DFT results

[DFT-HSE06] silver iron sulfide (AgFeS2) [I-42d]: HSE06 birefringence at 248 nm = 0.085, 248 nm refractive index calculated with the HSE06 hybrid functional = 1.59